Relaxed structures from a DFT study of Si on C's site next to vanadium (V, which isn't a vacancy) on Si's site in SiC (P63mc)

They can include metastable forms and reference structures, such as a clean host or a free molecule. Learned potentials proposed many of the starting structures, and made any amorphous part.

A periodic cell (C199Si200V, charge -1, net moment 2 μB), relaxed in r2SCAN:
400
Lattice="15.3893 0 0 -7.6947 13.3275 0 0 0 20.1545" pbc="T T T"
Si -0.001 0.001 -0.001
Si 6.156 0.001 0
Si 9.233 0.001 0
Si -1.539 2.667 0
Si 1.537 2.667 0
Si 4.617 2.666 0
Si 7.694 2.666 -0.001
Si 10.771 2.666 0
Si -3.077 5.332 0.002
Si -0.001 5.332 0.001
Si 3.076 5.332 0.002
Si 6.156 5.331 0
Si 9.233 5.331 0
Si -4.616 7.997 0
Si -1.539 7.997 0.001
Si 1.538 7.997 0.001
Si 4.615 7.997 0
Si -6.156 10.662 -0.001
Si -3.078 10.661 0
Si -0.001 10.661 0.002
Si 3.077 10.661 0
Si 6.155 10.662 -0.001
C -0.001 0 1.887
C 3.075 -0.001 1.884
C 6.155 0.001 1.888
C 9.233 0.001 1.888
C 12.313 -0.001 1.884
C -1.538 2.666 1.887
C 1.537 2.666 1.887
C 4.617 2.665 1.888
C 7.694 2.666 1.887
C 10.772 2.665 1.888
C -3.077 5.332 1.889
C -0.001 5.332 1.889
C 3.076 5.332 1.889
C 6.156 5.331 1.888
C 9.232 5.331 1.888
C -4.616 7.998 1.886
C -1.539 7.997 1.889
C 1.538 7.997 1.889
C 4.615 7.998 1.887
C 7.694 7.999 1.884
C -6.157 10.663 1.887
C -3.079 10.661 1.887
C -0.001 10.661 1.889
C 3.078 10.661 1.887
C 6.155 10.663 1.887
Si -0.001 1.777 2.518
Si 3.075 1.776 2.514
Si 6.158 1.779 2.522
Si 9.23 1.779 2.522
Si 12.313 1.776 2.514
Si -1.539 4.443 2.52
Si 1.538 4.443 2.52
Si 4.615 4.444 2.518
Si 7.694 4.44 2.522
Si 10.773 4.444 2.518
Si -3.078 7.109 2.52
Si -0.001 7.108 2.521
Si 3.077 7.109 2.52
Si 6.156 7.111 2.514
Si 9.233 7.111 2.514
Si -4.618 9.774 2.518
Si -1.54 9.774 2.52
Si 1.539 9.774 2.52
Si 4.617 9.774 2.518
Si 7.694 9.775 2.518
Si -6.157 12.439 2.518
Si -3.081 12.438 2.514
Si -0.001 12.438 2.518
Si 3.08 12.438 2.514
Si 6.156 12.439 2.518
C -0.001 1.776 4.411
C 3.071 1.773 4.403
C 6.157 1.779 4.418
C 9.231 1.779 4.418
C 12.317 1.773 4.403
C -1.539 4.442 4.414
C 1.538 4.442 4.414
C 4.615 4.444 4.409
C 7.694 4.441 4.418
C 10.773 4.444 4.409
C -3.079 7.109 4.414
C -0.001 7.108 4.415
C 3.078 7.109 4.414
C 6.156 7.116 4.403
C 9.233 7.116 4.403
C -4.619 9.775 4.411
C -1.54 9.774 4.414
C 1.539 9.774 4.414
C 4.618 9.775 4.411
C 7.694 9.776 4.412
C -6.158 12.439 4.412
C -3.085 12.436 4.403
C -0.001 12.438 4.409
C 3.084 12.436 4.403
C 6.157 12.439 4.412
Si -0.001 0 5.038
Si 3.075 -0.001 5.036
Si 12.313 -0.001 5.036
Si -1.538 2.664 5.036
Si 1.537 2.664 5.036
Si 4.607 2.662 5.025
Si 10.781 2.662 5.025
Si -3.079 5.331 5.039
Si -0.001 5.331 5.039
Si 3.078 5.331 5.039
Si 6.155 5.341 5.025
Si 9.234 5.341 5.025
Si -4.619 7.999 5.036
Si -1.54 7.997 5.039
Si 1.539 7.997 5.039
Si 4.617 7.999 5.036
Si 7.694 7.999 5.036
Si -6.157 10.663 5.038
Si -3.081 10.662 5.036
Si -0.001 10.663 5.039
Si 3.08 10.662 5.036
Si 6.156 10.663 5.038
Si -1.548 13.322 5.025
Si 1.547 13.322 5.025
Si 7.694 2.666 5.07
C -0.001 -0.001 6.925
C 3.075 -0.001 6.924
C 12.314 -0.001 6.924
C -1.534 2.664 6.922
C 1.533 2.664 6.922
C 4.591 2.656 6.897
C 10.797 2.656 6.897
C -3.078 5.332 6.927
C -0.001 5.331 6.926
C 3.077 5.332 6.927
C 6.151 5.358 6.897
C 9.237 5.358 6.897
C -4.617 8.003 6.922
C -1.54 7.997 6.926
C 1.538 7.997 6.926
C 4.616 8.003 6.922
C 7.694 8 6.924
C -6.157 10.663 6.925
C -3.083 10.659 6.922
C -0.001 10.662 6.927
C 3.082 10.659 6.922
C 6.156 10.663 6.925
C -1.56 13.311 6.897
C 1.559 13.311 6.897
C 7.694 2.666 6.98
Si 7.694 0.804 7.531
Si 6.081 3.597 7.531
Si 9.307 3.597 7.531
Si 1.538 0.888 7.557
Si 4.617 0.889 7.553
Si 10.771 0.889 7.553
Si 13.851 0.888 7.557
Si -0.001 3.553 7.556
Si 3.068 3.552 7.56
Si 12.32 3.552 7.56
Si -1.54 6.22 7.559
Si 1.538 6.22 7.559
Si 4.614 6.23 7.56
Si 7.694 6.219 7.553
Si 10.774 6.23 7.56
Si -3.08 8.886 7.556
Si -0.001 8.886 7.559
Si 3.079 8.886 7.556
Si 6.155 8.886 7.557
Si 9.233 8.886 7.557
Si -1.547 11.544 7.56
Si 1.546 11.544 7.56
Si -4.618 11.551 7.557
Si 4.617 11.551 7.557
Si 7.694 11.551 7.558
C 7.694 0.664 9.36
V 7.694 2.666 9.402
C -0.001 3.556 9.449
C 5.96 3.667 9.36
C 9.428 3.667 9.36
C -3.077 8.885 9.449
C 3.076 8.885 9.449
C 1.536 0.887 9.453
C 4.617 0.889 9.452
C 10.771 0.889 9.452
C 13.853 0.887 9.453
C 3.04 3.553 9.452
C 12.349 3.553 9.452
C -1.536 6.222 9.452
C 1.535 6.222 9.452
C 7.694 6.219 9.452
C 4.599 6.254 9.452
C 10.789 6.254 9.452
C -0.001 8.882 9.452
C 6.155 8.889 9.453
C 9.233 8.889 9.453
C -4.62 11.549 9.453
C -1.56 11.519 9.452
C 1.559 11.519 9.452
C 4.619 11.549 9.453
C 7.694 11.551 9.454
Si -0.001 -0.001 10.077
Si 3.078 0.001 10.077
Si 12.31 0.001 10.077
Si -1.525 2.666 10.077
Si 1.524 2.666 10.077
Si 4.59 2.677 10.078
Si 10.799 2.677 10.078
Si -3.076 5.333 10.073
Si -0.001 5.332 10.074
Si 3.075 5.333 10.073
Si 6.132 5.349 10.078
Si 9.256 5.349 10.078
Si -4.61 8.009 10.077
Si -1.539 7.997 10.074
Si 1.538 7.997 10.074
Si 4.609 8.009 10.077
Si 7.694 7.996 10.077
Si -6.157 10.663 10.077
Si -3.085 10.65 10.077
Si -0.001 10.659 10.073
Si 3.084 10.65 10.077
Si 6.156 10.663 10.077
Si -1.543 13.299 10.078
Si 1.542 13.299 10.078
Si 7.694 2.666 11.68
C -0.001 -0.001 11.968
C -1.516 2.665 11.968
C 1.515 2.665 11.968
C 4.537 2.668 11.973
C 10.851 2.668 11.973
C -3.073 5.335 11.966
C -0.001 5.333 11.965
C 3.071 5.335 11.966
C 6.114 5.399 11.973
C 9.274 5.399 11.973
C -4.606 8.018 11.968
C -1.538 7.996 11.965
C 1.537 7.996 11.965
C 4.605 8.018 11.968
C 7.694 8.007 11.97
C -3.091 10.643 11.968
C 3.09 10.643 11.968
C -6.157 10.663 11.968
C -0.001 10.656 11.966
C 6.156 10.663 11.968
C -4.626 13.323 11.97
C -1.578 13.259 11.973
C 1.576 13.259 11.973
C 4.625 13.323 11.97
Si 6.001 1.688 12.636
Si 9.387 1.688 12.636
Si -0.001 1.776 12.6
Si 3.038 1.778 12.598
Si 12.35 1.778 12.598
Si -1.536 4.443 12.594
Si 1.535 4.443 12.594
Si 4.611 4.446 12.6
Si 10.777 4.446 12.6
Si 7.694 4.621 12.636
Si -3.077 7.111 12.594
Si -0.001 7.108 12.593
Si 3.076 7.111 12.594
Si 6.135 7.142 12.598
Si 9.254 7.142 12.598
Si -4.618 9.774 12.6
Si -1.541 9.771 12.594
Si 1.54 9.771 12.594
Si 4.617 9.774 12.6
Si 7.694 9.778 12.596
Si -6.16 12.437 12.596
Si -3.097 12.405 12.598
Si -0.001 12.433 12.6
Si 3.096 12.405 12.598
Si 6.159 12.437 12.596
C -0.001 1.776 14.498
C 3.066 1.775 14.498
C 6.125 1.76 14.526
C 9.263 1.76 14.526
C 12.322 1.775 14.498
C -1.539 4.443 14.494
C 1.538 4.443 14.494
C 4.617 4.442 14.501
C 10.771 4.442 14.501
C 7.694 4.477 14.526
C -3.078 7.109 14.494
C -0.001 7.108 14.492
C 3.077 7.109 14.494
C 6.152 7.119 14.498
C 9.237 7.119 14.498
C -4.619 9.775 14.498
C -1.54 9.773 14.494
C 1.539 9.774 14.494
C 4.618 9.775 14.498
C 7.694 9.777 14.495
C -6.159 12.438 14.495
C -3.086 12.431 14.498
C -0.001 12.441 14.501
C 3.085 12.431 14.498
C 6.158 12.438 14.495
Si -0.001 0 15.117
Si -1.536 2.666 15.119
Si 1.535 2.666 15.119
Si 4.604 2.664 15.129
Si 7.694 2.666 15.08
Si 10.784 2.664 15.129
Si -3.079 5.331 15.116
Si -0.001 5.332 15.114
Si 3.078 5.331 15.116
Si 6.151 5.343 15.129
Si 9.238 5.343 15.129
Si -4.616 8 15.119
Si -1.539 7.997 15.114
Si 1.538 7.997 15.114
Si 4.615 8 15.119
Si 7.694 8.001 15.117
Si -6.157 10.663 15.117
Si -3.08 10.66 15.119
Si -0.001 10.663 15.116
Si 3.079 10.66 15.119
Si 6.156 10.663 15.117
Si -4.621 13.326 15.117
Si -1.547 13.318 15.129
Si 1.546 13.318 15.129
Si 4.62 13.326 15.117
C -0.001 0 17.007
C 3.076 0 17.008
C 12.312 0 17.008
C -1.538 2.667 17.009
C 1.537 2.667 17.009
C 4.61 2.668 17.016
C 7.694 2.666 16.991
C 10.778 2.668 17.016
C -3.077 5.332 17.008
C -0.001 5.332 17.006
C 3.076 5.332 17.008
C 6.15 5.336 17.016
C 9.238 5.336 17.016
C -4.615 7.997 17.009
C -1.539 7.997 17.006
C 1.538 7.997 17.006
C 4.614 7.997 17.009
C 7.694 7.998 17.008
C -6.156 10.663 17.007
C -3.078 10.66 17.009
C -0.001 10.66 17.008
C 3.077 10.66 17.009
C 6.155 10.663 17.007
C -1.541 13.322 17.016
C 1.54 13.322 17.016
Si 1.538 0.889 17.636
Si 4.615 0.888 17.638
Si 7.694 0.891 17.632
Si 10.773 0.888 17.638
Si 13.85 0.89 17.636
Si -0.001 3.556 17.637
Si 3.075 3.556 17.641
Si 6.157 3.554 17.632
Si 9.232 3.554 17.632
Si 12.313 3.556 17.641
Si -1.539 6.22 17.636
Si 1.538 6.22 17.636
Si 4.613 6.221 17.641
Si 7.694 6.221 17.638
Si 10.775 6.221 17.641
Si -3.077 8.885 17.637
Si -0.001 8.885 17.636
Si 3.076 8.885 17.637
Si 6.154 8.886 17.636
Si 9.234 8.886 17.636
Si -1.539 11.548 17.641
Si 1.538 11.548 17.641
Si -4.617 11.55 17.636
Si 4.616 11.55 17.636
Si 7.694 11.551 17.636
C 1.538 0.89 19.531
C 4.615 0.888 19.533
C 7.694 0.89 19.53
C 10.773 0.888 19.533
C 13.85 0.89 19.531
C -0.001 3.556 19.532
C 3.076 3.556 19.535
C 6.156 3.554 19.53
C 9.232 3.554 19.53
C 12.312 3.556 19.535
C -1.539 6.22 19.532
C 1.538 6.22 19.532
C 4.614 6.22 19.535
C 7.694 6.221 19.533
C 10.774 6.22 19.535
C -3.077 8.885 19.532
C -0.001 8.885 19.532
C 3.076 8.885 19.532
C 6.154 8.886 19.531
C 9.234 8.886 19.531
C -1.539 11.549 19.535
C 1.538 11.549 19.535
C -4.617 11.55 19.531
C 4.616 11.55 19.531
C 7.694 11.551 19.531
Si 3.077 0 20.152
Si 12.312 0 20.152
Si 7.694 7.998 20.152
